Computed values

Within DFT (r2SCAN), YScMgCo (space group P4mm) is found to have a reflectance trough wavelength of 620 nm and a dip reflectivity R_dip of 49 %.
LaHg2 (space group P6/mmm) was studied in DFT (r2SCAN), where its reflectance trough wavelength equals 460 nm and its dip reflectivity R_dip equals 44 %.